Computed values

## the reaction Si2Cl6* → 2 SiCl3* on Mo/Si-terminated tetragonal MoSi2(110)
harmonic transition-state theory on RPBE//rev-vdW-DF2 results
remark: the barrier may be too low, as DFT didn't follow the whole path; it probably has a faster way to split
log10 of the forward rate constant in s⁻¹ (200 °C): 8.6
log10 of the forward rate constant in s⁻¹ (300 °C): 9.3
log10 of the forward rate constant in s⁻¹ (400 °C): 9.8
log10 of the backward rate constant in s⁻¹ (300 °C, per site at unit coverages): -0.3
log10 of the reaction probability per collision from the gas (300 °C): -8.1

## the reaction RuO(Cp)* → RuO* + (Cp)* on Ru(10-15)
harmonic transition-state theory on rev-vdW-DF2 results
remark: this method missed its lab check on barriers; an adsorbate's ring lies on the surface, and has nearly left its metal; the barrier may be too low, as DFT didn't follow the whole path
log10 of the forward rate constant in s⁻¹ (200 °C): 10.0
log10 of the forward rate constant in s⁻¹ (300 °C): 10.6
log10 of the forward rate constant in s⁻¹ (400 °C): 10.9